DFT results

* chalcopyrite CdSnP2 (I-42d): BSE on r²SCAN linear dichroism in P K-edge XAS 0.06 Mb, BSE depth of the lowest-energy P K-edge XAS peak below the CBM -0.2 eV
* P (P1̄): BSE on r²SCAN linear dichroism in P K-edge XAS 0.52 Mb, BSE depth of the lowest-energy P K-edge XAS peak below the CBM 1.1 eV
* AgCu₂PS₄ (Pmn2₁): BSE on r²SCAN linear dichroism in P K-edge XAS 0.10 Mb, BSE depth of the lowest-energy P K-edge XAS peak below the CBM 0.5 eV
* LaZnPO (P4/nmm): BSE on r²SCAN linear dichroism in P K-edge XAS 0.12 Mb, BSE depth of the lowest-energy P K-edge XAS peak below the CBM -1.2 eV